Simulation summary

| Formula | Space group | System | Functional | Calculated smallest direct gap [eV] |
|---|---|---|---|---|
| trigonal F$_2$O$_6$P$_2$Ti | #147 | under 1.5 GPa | HSE06+D3 | 4.464 |